Calculated properties

Within r2SCAN+rVV10, ZnAl2TeSe3 (P1) (absolute temperature 600 K) is found to have a frequency ω at which the normalized cumulative κL reaches 50% of 40 cm^-1 and a frequency ω at which the normalized cumulative κL reaches 90% of 76 cm^-1.

Ce3CuSiS7 (P63) (at 600 K) was studied in r2SCAN meta-GGA, where its frequency ω at which the normalized cumulative κL reaches 50% equals 37 cm^-1 and its frequency ω at which the normalized cumulative κL reaches 90% equals 97 cm^-1.

Within r2SCAN meta-GGA, CuO (cupric oxide) (P42/mmc) (absolute temperature 600 K) is found to have a frequency ω at which the normalized cumulative κL reaches 50% of 89 cm^-1 and a frequency ω at which the normalized cumulative κL reaches 90% of 210 cm^-1.

Within r2SCAN+U, NiSO4 (nickel sulfate) (Cmcm) (absolute temperature 600 K) is found to have a frequency ω at which the normalized cumulative κL reaches 50% of 102 cm^-1 and a frequency ω at which the normalized cumulative κL reaches 90% of 253 cm^-1.

Within r2SCAN+rVV10, Sr2MgSb2 (Cmc21) (at 600 K) is found to have a frequency ω at which the normalized cumulative κL reaches 50% of 36 cm^-1 and a frequency ω at which the normalized cumulative κL reaches 90% of 89 cm^-1.

Sc3Te2S2 (C2/m) (at 300 K) was studied in r2SCAN meta-GGA, where its frequency ω at which the normalized cumulative κL reaches 50% equals 55 cm^-1 and its frequency ω at which the normalized cumulative κL reaches 90% equals 116 cm^-1.

CoGa2Se4 (I-4) (absolute temperature 300 K) was studied in r2SCAN meta-GGA, where its frequency ω at which the normalized cumulative κL reaches 50% equals 41 cm^-1 and its frequency ω at which the normalized cumulative κL reaches 90% equals 82 cm^-1.

RhSnS (P21/c) (at 300 K) was studied in r2SCAN meta-GGA, where its frequency ω at which the normalized cumulative κL reaches 50% equals 55 cm^-1 and its frequency ω at which the normalized cumulative κL reaches 90% equals 107 cm^-1.

Pt2SnSe6 (C2/m) (absolute temperature 300 K) was studied in r2SCAN+rVV10, where its frequency ω at which the normalized cumulative κL reaches 50% equals 53 cm^-1 and its frequency ω at which the normalized cumulative κL reaches 90% equals 109 cm^-1.

LuAgSe2 (P212121) (absolute temperature 300 K) was studied in r2SCAN meta-GGA, where its frequency ω at which the normalized cumulative κL reaches 50% equals 20 cm^-1 and its frequency ω at which the normalized cumulative κL reaches 90% equals 76 cm^-1.

Within r2SCAN+rVV10, Se2S (C2) (absolute temperature 300 K) is found to have a frequency ω at which the normalized cumulative κL reaches 50% of 43 cm^-1 and a frequency ω at which the normalized cumulative κL reaches 90% of 93 cm^-1.

Ca4Ta2O9 (P-3c1) (at 600 K) was studied in r2SCAN meta-GGA, where its frequency ω at which the normalized cumulative κL reaches 50% equals 60 cm^-1 and its frequency ω at which the normalized cumulative κL reaches 90% equals 191 cm^-1.